DFT results

We ran HISS on an O vacancy near the interface of amorphous Al2O3 on ZnO(11-20) (0.5 Å into the ZnO from interface 1) (remark: one site in one model; a metastable level in HSE06; the same calculation in HSE06 missed its lab check) and found that its thermodynamic charge-state transition energy (+2/+1) from the valence band top of ZnO is 2.92 eV and its thermodynamic charge-state transition energy (+1/0) from the valence band top of ZnO is 2.56 eV.